1. an extra Ti atom in amorphous Si3N4, charge +1, mean over cells' lowest sites: r2SCAN meta-GGA (remark: this method missed its lab check; a learned potential made the glass; the guest binds to a flaw of the glass in some cells) nearest-neighbor distance of Ti 1.95 Å